| Compound | Symmetry | Case | Functional | Remark | Result |
|---|---|---|---|---|---|
| ordered InP₀.₂As₀.₈ | #8 | neutral In vacancy defect (site 1 of 5), 30-atom supercell | PBEsol | doubtful: the moment doesn't fit the electron count, so bands are partly filled on this k-mesh | cell spin magnetic moment 0.770 μB; maximum atom-resolved spin moment 0.067 μB |
| AlBP₂ | #156 | Ge dopant on a B site (site 3 of 3), 1 of 9 replaced | PBEsol | doubtful | cell spin magnetic moment 0.119 μB; maximum atom-resolved spin moment 0.017 μB |
| PtTe₂ | - | Bi dopant on a Pt site in a sheet, 1 of 12 replaced | PBE | - | cell spin magnetic moment 0.969 μB; maximum atom-resolved spin moment 0.056 μB |
| ordered In₀.₅Ga₀.₅Te | #187 | Fe dopant on a Ga site, 1 of 8 replaced | PBE+D3(BJ) | doubtful | cell spin magnetic moment 3.031 μB |
| ordered W₀.₂₅Mo₀.₇₅S₂ | #25 | neutral Mo interstitial, 24-atom supercell | PBE | doubtful | cell spin magnetic moment 0.186 μB; maximum atom-resolved spin moment 0.078 μB |
| VTiO₃ | #161 | Pb dopant on a vanadium site, 25% Pb doping | rSCAN | not the ground state | cell spin magnetic moment 9 μB; maximum atom-resolved spin moment 2.384 μB |
| SnSSe | #164 | Ta dopant on a Sn site, 12.5% Ta doping | vdW-DF-cx | doubtful | cell spin magnetic moment 0.002 μB; maximum atom-resolved spin moment 0.002 μB |
| ordered GaTe₀.₂₅Se₀.₇₅ | #156 | Si dopant on a Ga site (site 4 of 4), 25% Si doping | r2SCAN | doubtful | cell spin magnetic moment 0.109 μB; maximum atom-resolved spin moment 0.024 μB |
| CeOS | #156 | neutral S vacancy defect (site 3 of 3), 36-atom supercell | r2SCAN | - | cell spin magnetic moment 2 μB; maximum atom-resolved spin moment 0.459 μB |
| InAl5N6 | R3 | neutral Al vacancy (site 2 of 3), 24-atom cell | PBEsol | - | cell spin magnetic moment 3 μB; maximum atom-resolved spin moment 0.277 μB |
| Ge3Si | P63mc | P substituting for Ge (next to 4 Ge), 1 in 24 | PBEsol | doubtful | cell spin magnetic moment 0.180 μB; maximum atom-resolved spin moment 0.009 μB |
| MoWSSe₃ | #156 | In dopant on a Mo site, 1 of 4 replaced | PBE+D3(BJ) | doubtful | cell spin magnetic moment 0.450 μB; maximum atom-resolved spin moment 0.094 μB |
| NaH₂AlCO₅ | #74 | P dopant on an O site (site 2 of 3), 1 of 20 replaced | PBE+D3(BJ) | - | cell spin magnetic moment 1 μB; maximum atom-resolved spin moment 0.344 μB |
| Ga₃ScMg₂O₈ | #8 | Pb dopant on a Ga site (site 3 of 3), 1 of 6 replaced | LDA | doubtful | cell spin magnetic moment 0.015 μB; maximum atom-resolved spin moment 0.006 μB |
| BN | - | Ge dopant on a N site in a sheet, 1 of 16 replaced | PBEsol+D3(BJ) | - | cell spin magnetic moment 1 μB; maximum atom-resolved spin moment 0.191 μB |
| NiO | #166 | P dopant on an O site, 1 of 14 replaced | PBE | doubtful | cell spin magnetic moment 0.004 μB; maximum atom-resolved spin moment 1.398 μB |
| GaAlO3 | R-3 | neutral Ga vacancy, 40-atom cell | r2SCAN | - | cell spin magnetic moment 3 μB; maximum atom-resolved spin moment 0.585 μB |
| Ti5CoIn2N2 | I4/mmm | Zr substituting for Ti (site 2 of 2), 20% Zr | HSE06 | not the ground state | cell spin magnetic moment 3.658 μB; maximum atom-resolved spin moment 1.557 μB |
| scheelite-type ZrSiO₄ | - | N dopant on an O site, 6.25% N doping | PBEsol | - | cell spin magnetic moment 1 μB; maximum atom-resolved spin moment 0.480 μB |
| Li₂Se | #71 | Zn dopant on a Li site, +0.5% equibiaxial strain parallel to (110), Zn doping level 12.5% | PBE | doubtful: the moment doesn't fit the electron count, so bands are partly filled on this k-mesh | cell spin magnetic moment 0.750 μB; maximum atom-resolved spin moment 0.194 μB |
| hexagonal GaInO₃ | #194 | neutral Ga vacancy defect, 30-atom supercell | PBE+D3(BJ) | - | cell spin magnetic moment 3 μB; maximum atom-resolved spin moment 0.496 μB |
| LiC | #71 | neutral Li vacancy defect, 32-atom simulation cell, -1.2% equibiaxial strain parallel to (001) | PBEsol | - | cell spin magnetic moment 0.997 μB; maximum atom-resolved spin moment 0.091 μB |
| AlGaCu₂S₄ | #82 | neutral Cu vacancy defect (site 2 of 2), 32-atom simulation cell, +2.25% equibiaxial strain parallel to (001) | PBE+D3(BJ) | doubtful: the moment doesn't fit the electron count, so bands are partly filled on this k-mesh | cell spin magnetic moment 0.884 μB; maximum atom-resolved spin moment 0.084 μB |
| Se | #152 | neutral monovacancy, 27-atom supercell | r2SCAN+D3(BJ) | doubtful: it relaxed to a cell whose proportions differ from the given one's by over 8% | cell spin magnetic moment 0.000 μB; maximum atom-resolved spin moment 0.000 μB |
| Zn₂Hg₃MgO₆ | #156 | Mn dopant on a Zn site (site 2 of 2), 1 of 6 replaced | LDA | doubtful: the moment doesn't fit the electron count, so bands are partly filled on this k-mesh | cell spin magnetic moment 4 μB; maximum atom-resolved spin moment 3.658 μB |
| Al5BN6 | R3 | Ge substituting for B, 1 in 4 | LDA | - | cell spin magnetic moment 1 μB; maximum atom-resolved spin moment 0.452 μB |
| AlLaO₃ | #140 | neutral La vacancy defect, 40-atom supercell | PBE | doubtful: the moment doesn't fit the electron count, so bands are partly filled on this k-mesh | cell spin magnetic moment 1.235 μB; maximum atom-resolved spin moment 0.060 μB |
| Ga6P5As | P3m1 | neutral As vacancy, 48-atom cell | PBEsol | doubtful: the moment doesn't fit the electron count, so bands are partly filled on this k-mesh | cell spin magnetic moment 0.556 μB; maximum atom-resolved spin moment 0.034 μB |
| BaAlSiH | P3m1 | Zn substituting for Al, under +0.5% of biaxial strain in the (0001) plane (on the ordered crystal's own axes), 1 in 9 | HSE06 | doubtful | cell spin magnetic moment 1 μB |
| ilmenite-type SnMnO₃ | - | neutral Mn interstitial, 40-atom supercell | PBE | - | cell spin magnetic moment 4.927 μB; maximum atom-resolved spin moment 4.405 μB |
| Bi₂SbTe₃ | #156 | neutral Sb vacancy defect (site 2 of 2), 36-atom supercell | PBE+D3(BJ) | doubtful | cell spin magnetic moment 0.327 μB; maximum atom-resolved spin moment 0.024 μB |
| ordered Cd₀.₅Zn₀.₅O | #160 | As dopant on an O site (next to 3 Cd and 1 Zn), 1 of 14 replaced | PBE | - | cell spin magnetic moment 1.074 μB; maximum atom-resolved spin moment 0.291 μB |